crystal & case & theory & remark & result \\
\hline
α-cristobalite SiO$_{2}$(101) surface with 4.9 single silanols/nm² & etch step (*O)3TiF + H2O(g) → (*O)2TiF(OH)···*OH (H2O adding across the Ti-O back bond; Ti in place of the reacting Si atom), lateral cell size: 1.63 nm² & r²SCAN+rVV10 & charges from the smooth valence density & Bader charge of the reacting Ti atom at the transition state 2.35 e; Bader charge of the reacting H atom at the transition state 0.67 e \\
bare W(110) surface & reaction Hf(MeCp)2Me(OMe) → Hf(MeCp)2(OMe)* + Me* (Hf(MeCp)2Me(OMe) = methoxo(methyl)bis(methylcyclopentadienyl)hafnium) at a full inhibitor layer of acetic acid (bound by AcOH → C2H3O2* + ½ H2; 7.4 per nm²), at a gas pressure of 10 Pa, in a 1.48 nm² simulation cell & transition-state theory on r²SCAN+rVV10 & not checked against measurements; from a constrained structure, not a true saddle; with estimated vibrations & log10 of the prefactor of the reaction from the adsorbed state in s⁻¹ (250 °C) 9.7; log10 of the rate constant of the reaction from the adsorbed state in s⁻¹ (250 °C) -58.6 \\
wurtzite Zn$_{0.67}$Mg$_{0.33}$O with scandium substituted on 4.17% of cation sites and a compensating cation-vacancy concentration of 2.08% of cation sites & σ = 0, single SQS configuration, Zn$_{29}$Mg$_{16}$Sc$_{2}$O$_{48}$ & r²SCAN+rVV10 & - & volume per cation site 23.49 Å³; c/a ratio 1.551; mean internal parameter u 0.3949 \\
conversion of adsorbed CH$_{2}$CC and adsorbed oxygen into adsorbed CHCC and adsorbed OH on Ru(10-11) & - & harmonic transition-state theory on rev-vdW-DF2 & this method missed its lab check on barriers & log10 of the forward rate constant in s⁻¹ (200 °C, per site at unit coverages) -3.2; log10 of the forward rate constant in s⁻¹ (300 °C, per site at unit coverages) -0.3; log10 of the forward rate constant in s⁻¹ (400 °C, per site at unit coverages) 1.8; log10 of the backward rate constant in s⁻¹ (300 °C, per site at unit coverages) 2.0 \\